DFT results

With PBE+D3(BJ), we obtain for orthorhombic chromium(VI) oxide [Ama2] (uniaxial ε_[100] = +3%, ε_⊥ = 0) (remark: doubtful) a hole effective mass m_h* harmonically averaged over directions of 2.546 m0. With rev-vdW-DF2, we obtain for CdTeMoO6 [P-421m] a hole effective mass m_h* harmonically averaged over directions of 1.832 m0. Calculations on GeSi9 [Cm] (at 1.5 GPa) with r²SCAN yield a hole effective mass m_h* harmonically averaged over directions of 0.213 m0. With GGA-PBE, we obtain for monoclinic In2GeSiO7 [Cm] (under biaxial strain of -1.2% in the (010) plane) (remark: doubtful) a hole effective mass m_h* harmonically averaged over directions of 1.873 m0. Calculations on orthorhombic Al3P2As [Pmm2] with GGA-PBE yield a hole effective mass m_h* harmonically averaged over directions of 0.423 m0, an arithmetic mean of the Voigt and Reuss shear moduli of 44.62 GPa, a Hill-averaged Young's modulus of 112.3 GPa, a highest phonon frequency at q = 0 for the cell used in the calculation of 439.2 1/cm and a ΔE vs. Pmn21 order of 0.753 meV atom⁻¹. With GLLB-SC, we obtain for trigonal ordered In0.5Al0.5Sb [P3m1] (+1% strain applied along the [11-20] axis) a hole effective mass m_h* harmonically averaged over directions of 0.130 m0. Calculations on monoclinic Y2Sc3InN6 [Cm] with GGA-PBE yield a hole effective mass m_h* harmonically averaged over directions of 0.398 m0. Calculations on monoclinic ordered Sc0.5Al0.5N [P2/m] with r²SCAN yield a hole effective mass m_h* harmonically averaged over directions of 0.457 m0. Calculations on an atomically thin sheet of indium monoselenide with GGA-PBE (remark: doubtful) yield a hole effective mass m_h* harmonically averaged over directions of 3.642 m0. With GGA-PBE, we obtain for CdSnSi2O7 [C2] (-0.75% biaxial strain in the (001) plane) a hole effective mass m_h* harmonically averaged over directions of 1.892 m0, an E_strain of 0.988 meV atom⁻¹ and a mean in-plane stress (negative in compression) of -1.497 GPa. With GGA-PBE, we obtain for triclinic Hf4SO7 [P1] (+1% strain applied along the [010] axis) a hole effective mass m_h* harmonically averaged over directions of 1.536 m0. Calculations on monoclinic HfPtS4 [P2/m] with GGA-PBEsol yield a hole effective mass m_h* harmonically averaged over directions of 0.552 m0. Calculations on orthorhombic Ti2N2O [Cmc21] with PW91 (remark: doubtful) yield a hole effective mass m_h* harmonically averaged over directions of 1.827 m0. With DFT-LDA, we obtain for LuNbP2I2 [Pm] (+1.5% biaxial strain in the (100) plane) (remark: doubtful) a hole effective mass m_h* harmonically averaged over directions of 2.433 m0. Calculations on trigonal GaInAlN3 [P3m1] with GGA-PBE yield a hole effective mass m_h* harmonically averaged over directions of 0.708 m0. With GGA-PBEsol, we obtain for cubic cesium germanium trichloride a hole effective mass m_h* harmonically averaged over directions of 0.061 m0, an arithmetic mean of the Voigt and Reuss shear moduli of 16.76 GPa, a Hill-averaged Young's modulus of 42.69 GPa, an elastic stiffness coefficient c11 of 67.18 GPa and an elastic stiffness coefficient c12 of 13.60 GPa.